{"formula": "CuPd₂S₄", "sg": "Fd-3m", "xc": "r2SCAN", "unscreened intraband plasma energy [eV]": 3.09, "lowest plasmon energy [eV]": 20.55, "solar-weighted absorptance of an optically thick sample [%]": 48, "visible light transmission (VLT) through a 10 nm film [%]": 21, "mean interband ε″ (800–2500 nm)": 14}
{"formula": "Sc₄FePd₃", "sg": "P4/mmm", "xc": "r2SCAN", "unscreened intraband plasma energy [eV]": 5.45, "smallest principal value of unscreened ħω_p [eV]": 4.54, "lowest plasmon energy [eV]": 11.10, "plasmonic quality factor −ε1/ε2 at 633 nm": 0.58, "solar-weighted absorptance of an optically thick sample [%]": 39, "visible light transmission (VLT) through a 10 nm film [%]": 45}
{"formula": "ZrPd₂Bi", "sg": "P4/mmm", "xc": "r2SCAN", "unscreened intraband plasma energy [eV]": 4.88, "smallest principal value of unscreened ħω_p [eV]": 3.28, "lowest plasmon energy [eV]": 12.44, "solar-weighted absorptance of an optically thick sample [%]": 44, "visible light transmission (VLT) through a 10 nm film [%]": 24, "hyperbolic spectral bandwidth Δ(ħω) [eV]": 0.09}
{"formula": "Hf₅Ir₆Zn", "sg": "Immm", "xc": "r2SCAN", "unscreened intraband plasma energy [eV]": 4.61, "smallest principal value of unscreened ħω_p [eV]": 2.44, "lowest plasmon energy [eV]": 18.78, "solar-weighted absorptance of an optically thick sample [%]": 44, "visible light transmission (VLT) through a 10 nm film [%]": 23, "hyperbolic spectral bandwidth Δ(ħω) [eV]": 0.08}
{"formula": "Ba₄Pd₃Zn", "sg": "Pmm2", "xc": "r2SCAN", "unscreened intraband plasma energy [eV]": 2.61, "smallest principal value of unscreened ħω_p [eV]": 2.05, "lowest plasmon energy [eV]": 6.07, "plasmonic quality factor −ε1/ε2 at 633 nm": 0.03, "solar-weighted absorptance of an optically thick sample [%]": 51, "visible light transmission (VLT) through a 10 nm film [%]": 38}
{"formula": "Ba₂MgAg₄Al₃", "sg": "P-4m2", "xc": "r2SCAN", "unscreened intraband plasma energy [eV]": 4.01, "smallest principal value of unscreened ħω_p [eV]": 3.86, "lowest plasmon energy [eV]": 8.97, "plasmonic quality factor −ε1/ε2 at 633 nm": 0.70, "solar-weighted absorptance of an optically thick sample [%]": 33, "visible light transmission (VLT) through a 10 nm film [%]": 33}
{"formula": "DyCu₂Ge₂", "sg": "I4/mmm", "xc": "r2SCAN", "unscreened intraband plasma energy [eV]": 4.84, "smallest principal value of unscreened ħω_p [eV]": 4.61, "lowest plasmon energy [eV]": 16.25, "plasmonic quality factor −ε1/ε2 at 633 nm": 0.10, "solar-weighted absorptance of an optically thick sample [%]": 45, "visible light transmission (VLT) through a 10 nm film [%]": 31}
{"formula": "Mg₂Au₈Al", "sg": "Immm", "xc": "r2SCAN", "unscreened intraband plasma energy [eV]": 6.45, "smallest principal value of unscreened ħω_p [eV]": 5.61, "plasmonic quality factor −ε1/ε2 at 633 nm": 1.1, "solar-weighted absorptance of an optically thick sample [%]": 24, "visible light transmission (VLT) through a 10 nm film [%]": 28, "hyperbolic spectral bandwidth Δ(ħω) [eV]": 0.00}
{"formula": "HfZrRu₂", "sg": "P4/mmm", "xc": "r2SCAN", "unscreened intraband plasma energy [eV]": 4.47, "lowest plasmon energy [eV]": 12.62, "solar-weighted absorptance of an optically thick sample [%]": 46, "visible light transmission (VLT) through a 10 nm film [%]": 22, "hyperbolic spectral bandwidth Δ(ħω) [eV]": 0.00, "mean interband ε″ (800–2500 nm)": 28}
{"formula": "Nb₆PtAl", "sg": "Pm-3", "xc": "r2SCAN", "unscreened intraband plasma energy [eV]": 3.22, "lowest plasmon energy [eV]": 21.08, "plasmonic quality factor −ε1/ε2 at 633 nm": 0.24, "solar-weighted absorptance of an optically thick sample [%]": 33, "visible light transmission (VLT) through a 10 nm film [%]": 14, "mean interband ε″ (800–2500 nm)": 62}
{"formula": "YRuIn₂", "sg": "Cmcm", "xc": "r2SCAN", "unscreened intraband plasma energy [eV]": 3.90, "smallest principal value of unscreened ħω_p [eV]": 3.39, "lowest plasmon energy [eV]": 13.28, "solar-weighted absorptance of an optically thick sample [%]": 45, "visible light transmission (VLT) through a 10 nm film [%]": 21, "hyperbolic spectral bandwidth Δ(ħω) [eV]": 0.00}
{"formula": "ZrZnAl", "sg": "P6₃/mmc", "xc": "r2SCAN", "unscreened intraband plasma energy [eV]": 4.08, "smallest principal value of unscreened ħω_p [eV]": 2.87, "lowest plasmon energy [eV]": 15.86, "solar-weighted absorptance of an optically thick sample [%]": 49, "visible light transmission (VLT) through a 10 nm film [%]": 28, "hyperbolic spectral bandwidth Δ(ħω) [eV]": 0.00}
{"formula": "PtCuGa₂", "sg": "P-1", "xc": "r2SCAN", "unscreened intraband plasma energy [eV]": 5.73, "smallest principal value of unscreened ħω_p [eV]": 5.39, "lowest plasmon energy [eV]": 14.65, "plasmonic quality factor −ε1/ε2 at 633 nm": 0.44, "solar-weighted absorptance of an optically thick sample [%]": 33, "visible light transmission (VLT) through a 10 nm film [%]": 26}
{"formula": "ErAgSn", "sg": "P6₃mc", "xc": "r2SCAN", "unscreened intraband plasma energy [eV]": 2.02, "smallest principal value of unscreened ħω_p [eV]": 1.40, "lowest plasmon energy [eV]": 13.19, "solar-weighted absorptance of an optically thick sample [%]": 50, "visible light transmission (VLT) through a 10 nm film [%]": 17, "hyperbolic spectral bandwidth Δ(ħω) [eV]": 0.01}
{"formula": "YbOs₂P₂", "sg": "I4/mmm", "xc": "r2SCAN", "unscreened intraband plasma energy [eV]": 3.82, "smallest principal value of unscreened ħω_p [eV]": 3.36, "lowest plasmon energy [eV]": 21.02, "solar-weighted absorptance of an optically thick sample [%]": 51, "visible light transmission (VLT) through a 10 nm film [%]": 38, "hyperbolic spectral bandwidth Δ(ħω) [eV]": 0.00}
{"formula": "AgGa5", "sg": "Cmmm", "xc": "r2SCAN", "unscreened intraband plasma energy [eV]": 10.05, "smallest principal value of unscreened ħω_p [eV]": 9.67, "lowest plasmon energy [eV]": 13.59, "plasmonic quality factor −ε1/ε2 at 633 nm": 2.1, "solar-weighted absorptance of an optically thick sample [%]": 11, "visible light transmission (VLT) through a 10 nm film [%]": 10}
{"formula": "Y₂W₂C₃", "sg": "C2/m", "xc": "r2SCAN", "unscreened intraband plasma energy [eV]": 3.16, "smallest principal value of unscreened ħω_p [eV]": 2.41, "lowest plasmon energy [eV]": 17.84, "plasmonic quality factor −ε1/ε2 at 633 nm": 0.12, "solar-weighted absorptance of an optically thick sample [%]": 48, "visible light transmission (VLT) through a 10 nm film [%]": 37}
{"formula": "Ca₂RhIrSi₂", "sg": "Ibam", "xc": "r2SCAN", "unscreened intraband plasma energy [eV]": 3.20, "smallest principal value of unscreened ħω_p [eV]": 3.05, "lowest plasmon energy [eV]": 16.61, "solar-weighted absorptance of an optically thick sample [%]": 51, "visible light transmission (VLT) through a 10 nm film [%]": 32, "hyperbolic spectral bandwidth Δ(ħω) [eV]": 0.00}
{"formula": "Ac4AuS7", "sg": "C2/m", "xc": "r²SCAN+rVV10", "unscreened intraband plasma energy [eV]": 2.15, "smallest principal value of unscreened ħω_p [eV]": 0.03, "lowest plasmon energy [eV]": 1.40, "interband transition threshold [eV]": 2.24, "width of the transparent region above the plasmon frequency [eV]": 0.84, "solar-weighted absorptance of an optically thick sample [%]": 74}
{"formula": "Ca₂Pt₃CuSn₄", "sg": "P-4m2", "xc": "r2SCAN", "unscreened intraband plasma energy [eV]": 4.86, "smallest principal value of unscreened ħω_p [eV]": 3.39, "lowest plasmon energy [eV]": 12.65, "plasmonic quality factor −ε1/ε2 at 633 nm": 0.64, "solar-weighted absorptance of an optically thick sample [%]": 36, "visible light transmission (VLT) through a 10 nm film [%]": 38}
{"formula": "Zr₄RuIr₃", "sg": "I4/mmm", "xc": "r2SCAN", "unscreened intraband plasma energy [eV]": 4.36, "lowest plasmon energy [eV]": 13.37, "plasmonic quality factor −ε1/ε2 at 633 nm": 0.11, "solar-weighted absorptance of an optically thick sample [%]": 40, "visible light transmission (VLT) through a 10 nm film [%]": 27, "hyperbolic spectral bandwidth Δ(ħω) [eV]": 0.00}
{"formula": "BaZn₂InSn", "sg": "P4/nmm", "xc": "r2SCAN", "unscreened intraband plasma energy [eV]": 4.54, "smallest principal value of unscreened ħω_p [eV]": 2.74, "lowest plasmon energy [eV]": 11.08, "solar-weighted absorptance of an optically thick sample [%]": 43, "visible light transmission (VLT) through a 10 nm film [%]": 21, "hyperbolic spectral bandwidth Δ(ħω) [eV]": 0.00}
{"formula": "Ba₂InGe₂", "sg": "C2/m", "xc": "r2SCAN", "unscreened intraband plasma energy [eV]": 1.98, "smallest principal value of unscreened ħω_p [eV]": 1.84, "lowest plasmon energy [eV]": 10.64, "solar-weighted absorptance of an optically thick sample [%]": 57, "visible light transmission (VLT) through a 10 nm film [%]": 30, "hyperbolic spectral bandwidth Δ(ħω) [eV]": 0.00}
{"formula": "Y₃Zn₃Al₈", "sg": "Immm", "xc": "r2SCAN", "unscreened intraband plasma energy [eV]": 3.71, "smallest principal value of unscreened ħω_p [eV]": 3.05, "lowest plasmon energy [eV]": 14.47, "solar-weighted absorptance of an optically thick sample [%]": 37, "visible light transmission (VLT) through a 10 nm film [%]": 14, "hyperbolic spectral bandwidth Δ(ħω) [eV]": 0.00}